First-principles data

When MgCdSSe (space group Pmc2_1) is calculated with r2SCAN, the lowest ω_opt(Γ) (< 0 if imaginary) is 43.03 cm-1, the ⟨ε∞⟩ is 4.811 and the zero-frequency electronic refractive index (directional average) is 2.193.

We ran r2SCAN on MgYCu4 (space group F-43m) (in the unit cell of MgYCo4) (remark: without LO-TO splitting) and found that its highest optical phonon frequency at Γ is 296 cm-1.

When ZrAgIn2 (space group P4/mmm) is calculated with MACE-MPA-0 (machine-learned potential), the cell volume per atom is 21.3 Å3/atom.

We ran r2SCAN on antiperovskite Lu3AlC and found that its lowest ω_opt(Γ) (< 0 if imaginary) is 85.94 cm-1.

We ran r2SCAN on CaPdAgZn (space group R3m) and found that its ab-plane electron-phonon resistivity at 300 K is 7.280 μΩ·cm, its phonon contribution to the c-axis resistivity at 300 K is 19.48 μΩ·cm, its electron-phonon coupling strength λ is 0.339 and its mean free path le of conduction electrons at 300 K is 12.75 nm.

We ran GAM on AgCuAl2Te4 (space group I-42m) and found that its cell volume per atom is 31.4 Å3/atom.

We ran r2SCAN on Ca4Pd4ZnAg (space group C2/m) and found that its DOS near EF (about ±0.2 eV) is 0.367 states/eV per atom.

When Tl3TeCl (space group C2/m) is calculated with r²SCAN+rVV10, the ⟨d⟩ from the Te site to its 6 NNs is 3.226 Å.

When LuHfN (space group P-6m2) is calculated with PBEsol, the cell volume per atom is 16.2 Å3/atom.

We ran TPSS on InAl2AsPSb (space group C2) (remark: doubtful) and found that its directionally averaged hole effective mass (harmonic mean) is 0.317 m_e.

We ran HSE06 on silicon(IV) sulfide (space group Pnnm) and found that its calculated minimum direct band gap is 2.000 eV.

When LaAuO2 (space group R-3m) (at 12 GPa) is calculated with PBEsol, the static dielectric constant ε0 is 11.7.